When monoclinic Ta₄P₄TeSe₃ (C2, monoclinic) is calculated with r2SCAN meta-GGA, the mean distance from Se to its 4 nearest neighbours is 2.756 Å and the mean distance from Te to its 4 nearest neighbours is 2.838 Å.
When monoclinic Cd₄SeO₃ (Cm, monoclinic) is calculated with r2SCAN meta-GGA, the mean distance from Se to its 4 nearest neighbours is 2.636 Å and the mean distance from O to its 4 nearest neighbours is 2.278 Å.
When orthorhombic RbLiCdSeS (C222₁, orthorhombic) is calculated with r2SCAN meta-GGA, the mean distance from Se to its 4 nearest neighbours is 2.666 Å.
When orthorhombic Cd₂SeS (Cmmm, orthorhombic) is calculated with r2SCAN meta-GGA, the mean distance from Se to its 4 nearest neighbours is 2.655 Å.
We ran r2SCAN meta-GGA on Ag2CdSnSe4 (Pm) and found that its mean distance from Se to its 4 nearest neighbours is 2.644 Å.
When monoclinic Cd₂Hg₂Se₂STe (Pm, monoclinic) is calculated with r2SCAN meta-GGA, the mean distance from Se to its 4 nearest neighbours is 2.679 Å and the mean distance from S to its 4 nearest neighbours is 2.591 Å.
We ran r2SCAN meta-GGA on monoclinic Ag₂SnSeSTe (Cc, monoclinic) and found that its mean distance from Se to its 4 nearest neighbours is 2.632 Å and its mean distance from S to its 4 nearest neighbours is 2.500 Å.
When monoclinic Sc₂SnSe₃S (Cm, monoclinic) is calculated with r2SCAN meta-GGA, the mean distance from Se to its 4 nearest neighbours is 2.803 Å and the mean distance from S to its 4 nearest neighbours is 2.652 Å.
We ran r2SCAN meta-GGA on triclinic Hg₄Zn₄Se₃S₅ (P1, triclinic) and found that its mean distance from Se to its 4 nearest neighbours is 2.560 Å.
We ran DFT (PBEsol) on monoclinic Mg₂Cd₃Se₅ (Cm, monoclinic) and found that its mean distance from Se to its 4 nearest neighbours is 2.608 Å.
When monoclinic Hg₄STe₂Se (Cm, monoclinic) is calculated with r2SCAN meta-GGA, the mean distance from Se to its 4 nearest neighbours is 2.706 Å and the mean distance from Te to its 4 nearest neighbours is 2.816 Å.
We ran r2SCAN meta-GGA on orthorhombic NaCd₂InSe₂S₂ (Fmm2, orthorhombic) and found that its mean distance from Se to its 4 nearest neighbours is 2.677 Å.